HSE06 ΔSCF on r²SCAN+rVV10 geometries predicts that an F atom (in F5W; bonded to W; 1.9 Å above the adsorbate-free surface's top heavy atom; one of 2 alike) of the adsorbed product of the step WF6 → WF5* + F* on clean m-HfO2(-111) (coverage 0.76 per nm²) (remark: its lab check passed, but had no case like this; the product may have lower forms; less sure, as electrons probably drifted into a level that the hole pulls down) has a core-level F 1s binding energy (from the vacuum level of the adsorbate-free surface, calibrated to one measured line) of 690.61 eV.